Computed values

We ran DFT (r2SCAN) on tetragonal ZnIn₂SnP₄ (I4̄2m, tetragonal) and found that its crystallographic density D_x is 4.62 g/cm3, its energy relative to competing phases is 7 meV/atom and its atomization energy per atom is 3.20 eV/atom.
We ran DFT (r2SCAN) on Ba6Sr4Ac2Cu3O6N6 (Immm) and found that its formation energy is -1.6 eV/atom.
When orthorhombic CaLuAlO₄(100) surface (Pnma, orthorhombic) is calculated with DFT (r2SCAN), the specific surface energy is 0.9 J/m^2.
We ran HSEsol on BaMg16Zn15Te32 (F222) and found that its computed band gap E_g is 2.5 eV.
When orthorhombic Ta₃Nb₂O₁₁ClF (Pmmn, orthorhombic) is calculated with r2SCAN+D4, the layer exfoliation energy is 14.3 meV/Å².
When the (100) surface of Cu4ZnAl (Amm2) is calculated with RPBE (remark: on the Cu2Zn side of (100), next to Cu), the activation barrier E_a for dissociating gaseous H₂ on the surface, calculated with the RPBE functional is 0.94 eV and the E_TS for H₂ dissociation in RPBE is 0.94 eV.
When cubic BaBe₁₃ (Fm3̄c, cubic) is calculated with r2SCAN, for its lowest face, the γ_s is 1.32 J/m^2 and the work function Φ is 2.59 eV.
When the (110) surface of Al2VO4 (Imma) is calculated with DFT (r2SCAN) (remark: may be polar), the specific surface energy is 1.6 J/m^2.
We ran DFT (r2SCAN) on trigonal NaSc₂Ti₄Nb₄N₁₁ (P3̄m1, trigonal) and found that its K_0 is 242 GPa.
When tetragonal TaNb₄S₄ (I4/m, tetragonal) is calculated with DFT-PBEsol, the atomic volume is 17 Å³ per atom.
When cubic PtIn(221) surface (Pm3̄m, cubic) is calculated with DFT (r2SCAN), the specific surface energy is 0.9 J/m^2.
When tetragonal Sr₂MgRuSi₂ (P4/nmm, tetragonal) (elements: metals) is calculated with DFT (r2SCAN), the E_form of the lowest-energy stoichiometric antisite pair is 2.27 eV.
We ran DFT (r2SCAN) on monoclinic LiSrScN₂ (P2₁/c, monoclinic) and found that its shear elastic modulus is 48 GPa and its Young's modulus (Y) is 120 GPa.
We ran r2SCAN+rVV10 on trigonal Ca₃TeSeS (P3m1, trigonal) and found that its formation energy is -2.2 eV/atom.
We ran DFT (r2SCAN) on tetragonal Ca₄ThB₁₀C₁₀ (P4/m, tetragonal) and found that its net magnetic moment μ is 0.0 μB/atom.
When trigonal Hf₃HgB₄Bi (P3m1, trigonal) is calculated with DFT-PBEsol, the crystallographic density D_x is 12.76 g/cm3, the energy relative to competing phases is 67 meV/atom and the density of states at the Fermi energy is 0.48 per eV per atom.
We ran DFT (r2SCAN) on LiRh6In5 (P2/m) and found that its formation energy is -0.5 eV/atom.
We ran DFT (r2SCAN) on tetragonal Fe₂VAl (P4/mmm, tetragonal) and found that its crystallographic density D_x is 6.96 g/cm3, its energy relative to competing phases is 12 meV/atom and its atomization energy per atom is 4.65 eV/atom.
We ran DFT (r2SCAN) on triclinic CsSc₃In₂Se₆ (P1̄, triclinic) and found that its shear elastic modulus is 15 GPa and its Young's modulus (Y) is 38 GPa.
We ran DFT (r2SCAN) on tetragonal Co₂Ni₂Cu (I4/mmm, tetragonal) and found that its atomic volume is 11 Å³ per atom.
When cubic Pt₃Pb₇ (Im3̄m, cubic) is calculated with DFT (r2SCAN), the crystallographic density D_x is 13.28 g/cm3, the energy relative to competing phases is 61 meV/atom, the atomization energy per atom is 3.83 eV/atom and the density of states at the Fermi energy is 0.59 per eV per atom.
We ran DFT (LDA) on hexagonal Ni₂GeAs (P6̄m2, hexagonal) and found that its formation energy is -0.4 eV/atom.
When InGaTeSe (P63mc) is calculated with r2SCAN+rVV10, the crystallographic density D_x is 5.45 g/cm3, the energy relative to competing phases is 29 meV/atom and the atomization energy per atom is 3.25 eV/atom.
When a neutral V_N center in orthorhombic KB₃CN₂ (Amm2, orthorhombic) (N-rich) is calculated with DFT (r2SCAN), the formation enthalpy is 6.9 eV.